Within DFT-r2SCAN, ordered Si$_{0.5}$Ge$_{0.5}$ [P$\bar{6}$m2] ((10$\bar{1}$0) biaxial strain, ε = -1.2%) is found to have a c of 6.373 Å, a calculated density of 4.000 g/cc, an average nearest-neighbor distance of 2.362 Å, a minimum first-shell distance around Si of 2.344 Å, a maximum first-shell Si–neighbour separation r$_{max}$ of 2.391 Å and a strain component in the direction normal to (10$\bar{1}$0) of 0.506 %.